DFT results

Q: What does r2SCAN give for FeNi2Si in No. 123?
A: The cell volume per atom is 10.8 A^3/atom.

Q: What does r2SCAN give for NbTi2ScB4 in No. 25 (remark: the magnetic order is undecided)?
A: The magnetic moment per atom is 0.16 Bohr magnetons per atom.